Within r2SCAN+rVV10, CsCuS4 in P212121 is found to have a bulk over shear modulus of 1.72, a longitudinal sound speed of 3.24 km/s, a transverse sound speed of 1.85 km/s, a mean sound speed of 2.06 km/s, a Debye temperature of 208 K and a minimum lattice thermal conductivity of 0.45 W/(m K).
Al3CoMn2 in P4/mmm was studied in r2SCAN meta-GGA (remark: metallic, and in good metals electrons carry most of the heat), where its bulk over shear modulus equals 1.06, its longitudinal sound speed equals 6.53 km/s, its transverse sound speed equals 4.22 km/s, its mean sound speed equals 4.63 km/s, its Debye temperature equals 587 K and its minimum lattice thermal conductivity equals 1.5 W/(m K).
Within r2SCAN meta-GGA, ScTiPt2Cu2Al2 in P-4m2 (remark: metallic, and in good metals electrons carry most of the heat) is found to have a bulk over shear modulus of 3.38, a longitudinal sound speed of 4.88 km/s, a transverse sound speed of 2.25 km/s, a mean sound speed of 2.53 km/s, a Debye temperature of 307 K and a minimum lattice thermal conductivity of 0.86 W/(m K).
CoCuPtS4 in Imma was studied in r2SCAN meta-GGA, where its bulk over shear modulus equals 2.03, its longitudinal sound speed equals 5.52 km/s, its transverse sound speed equals 3.01 km/s, its mean sound speed equals 3.36 km/s, its Debye temperature equals 394 K and its minimum lattice thermal conductivity equals 1.0 W/(m K).
Within r2SCAN meta-GGA, AuCa2NRu in P4/mmm (remark: metallic, and in good metals electrons carry most of the heat) is found to have a bulk over shear modulus of 2.02, a longitudinal sound speed of 4.63 km/s, a transverse sound speed of 2.53 km/s, a mean sound speed of 2.82 km/s, a Debye temperature of 315 K and a minimum lattice thermal conductivity of 0.76 W/(m K).
Within r2SCAN meta-GGA, HO7RbSe2Zn2 in P-1 is found to have a bulk over shear modulus of 1.92, a longitudinal sound speed of 3.09 km/s, a transverse sound speed of 1.71 km/s, a mean sound speed of 1.91 km/s, a Debye temperature of 230 K and a minimum lattice thermal conductivity of 0.59 W/(m K).
Within r2SCAN+rVV10, LaTeCl in Pnma is found to have a bulk over shear modulus of 1.99, a longitudinal sound speed of 4.18 km/s, a transverse sound speed of 2.29 km/s, a mean sound speed of 2.56 km/s, a Debye temperature of 250 K and a minimum lattice thermal conductivity of 0.53 W/(m K).
Within r2SCAN meta-GGA, MoN2 (molybdenum dinitride) in P-6m2 is found to have a bulk over shear modulus of 1.60, a longitudinal sound speed of 9.39 km/s, a transverse sound speed of 5.48 km/s, a mean sound speed of 6.08 km/s, a Debye temperature of 856 K and a minimum lattice thermal conductivity of 2.5 W/(m K).